[PBE] Ti4Nb3Ga (P4/mmm, No. 123): V/N = 17.0 Å³ per atom